Hf3Ti2Ga3 (P63/mcm, No. 193); r2SCAN meta-GGA; magnetic polarization J: 0.13 T; P(EF): -32 %
KEu2F8 (C2/m, No. 12); r2SCAN meta-GGA; magnetic polarization J: 0.80 T; P(EF): 100 %
LaFe4B (P6/mmm, No. 191); r2SCAN meta-GGA; magnetic polarization J: 1.20 T; P(EF): -21 %
PdRu2O6 (P321, No. 150); r2SCAN meta-GGA; magnetic polarization J: 0.001 T; P(EF): -46 %
nickel (I4/mmm, No. 139); r2SCAN meta-GGA; magnetic polarization J: 0.75 T; P(EF): -72 %; vs expt.: Ni (fcc, Fm-3m): saturation magnetisation = 0.61 T (290 K)
Rb4CrNp3S8 (R-3m, No. 166); r2SCAN+rVV10; magnetic polarization J: 0.41 T; P(EF): 100 %
LaMn4Se8 (R-3m); r2SCAN+rVV10; magnetic polarization J: 0.53 T; P(EF): 100 %
Cu2ZnMnTe4 (I-42m, No. 121); r2SCAN+rVV10; magnetic polarization J: 0.17 T; P(EF): 30 %
PuTe2 (P4/nmm); r2SCAN+rVV10; magnetic polarization J: 0.67 T; P(EF): 86 %
Cr3FeRh12 (P4/mmm, No. 123); r2SCAN meta-GGA; magnetic polarization J: 0.083 T; P(EF): 25 %
Ni14RuGa (Amm2, No. 38); r2SCAN meta-GGA; magnetic polarization J: 0.69 T; P(EF): -63 %
CrFeRh14 (P4/mmm); r2SCAN meta-GGA; magnetic polarization J: 0.042 T; P(EF): 2 %
FeRhPdZn (F-43m, No. 216); r2SCAN meta-GGA; magnetic polarization J: 0.89 T; P(EF): -77 %
CaPaCl6 (C2/m, No. 12); r2SCAN+rVV10; magnetic polarization J: 0.049 T
TiFe4Ni15 (P4/mmm); r2SCAN meta-GGA; magnetic polarization J: 1.15 T; P(EF): -58 %
YUPt6 (P4/mmm, No. 123); r2SCAN meta-GGA; magnetic polarization J: 0.13 T; P(EF): 63 %
ordered Ba0.2Sr0.8FeO3 (Cmmm, No. 65); r2SCAN+U; magnetic polarization J: 0.80 T; P(EF): 90 %
Sr2CoRhIn4 (Amm2); r2SCAN meta-GGA; magnetic polarization J: 0.077 T; P(EF): -8 %
Fr2CrBr4 (I4/mmm, No. 139); r2SCAN+U+rVV10; magnetic polarization J: 0.18 T; P(EF): 100 %
YbS2 (P-1, No. 2); r2SCAN meta-GGA; magnetic polarization J: 0.088 T; P(EF): -96 %
YCo3Ni2 (P6/mmm, No. 191); r2SCAN meta-GGA; magnetic polarization J: 0.82 T; P(EF): -68 %
PbCoTc2O8 (C2/m, No. 12); r2SCAN+U; magnetic polarization J: 0.062 T; P(EF): -100 %
Ca3Ni4Sn4 (I-43m, No. 217); r2SCAN meta-GGA; magnetic polarization J: 0.074 T; P(EF): -22 %
RhSnF6 (P-1, No. 2); r2SCAN meta-GGA; magnetic polarization J: 0.11 T
La2CuRhO6 (P-1, No. 2); r2SCAN+U; magnetic polarization J: 0.19 T; P(EF): -100 %
dicesium neptunyl tetrachloride (I4/mmm, No. 139); r2SCAN+rVV10; magnetic polarization J: 0.044 T
ordered Fe3Ga0.5Al0.5 (Cmmm, No. 65); r2SCAN meta-GGA; magnetic polarization J: 1.75 T; P(EF): -49 %
BaSrCa2Rh (P4/mmm, No. 123); r2SCAN meta-GGA; magnetic polarization J: 0.062 T; P(EF): -16 %
Sr3CaMn2FeO10 (I4mm, No. 107); r2SCAN+U; magnetic polarization J: 0.59 T; P(EF): 99 %
C4H5EuN2O7S (P21/c, No. 14); r2SCAN+rVV10; magnetic polarization J: 0.33 T; P(EF): 72 %
KNiAl2(PO4)3·2H2O (C2/c, No. 15); r2SCAN+U; magnetic polarization J: 0.085 T
BaPdNpO6 (P-31c, No. 163); r2SCAN meta-GGA; magnetic polarization J: 0.080 T